## low-cristobalite SiO2(101) (single-silanol coverage: 4.9 nm⁻²), band of the Si-O stretch of OH bonded to Si (mixed with the motion of the slab's own bonds; bend of OH bonded to Si; 6 modes per cell) at the reacting site after the step O-SiMe3* + WF6 → O-WF5* + SiMe3F (earlier: SiMe3(NMe2) binds at O-H and loses NMe2 as HNMe2), 1.6 nm² surface cell
rev-vdW-DF2 results
remark: not checked against measurements; the product may have lower forms
IR band intensity per simulation cell (electric field along the surface normal): 63 km/mol